Calculated properties

With r2SCAN+U, we obtain for Ni8Sn7Ge(BO3)16 [R-3, rhombohedral] a formation enthalpy of -2.20 eV/atom.
Calculations on the (021) surface plane of HfSnO4 [P2/c, monoclinic] with r²SCAN yield a surface energy γ of 1.55 J m-2.
Calculations on CsCr3O8 [Pnma, orthorhombic] with r2SCAN+U yield a theoretical density of 3.73 g/cm3 and an energy relative to competing phases of 6 meV atom⁻¹.
With r²SCAN, we obtain for the (001) surface plane of stannite-type Cu2ZnSiS4 a VBM depth below vacuum of 4.91 eV.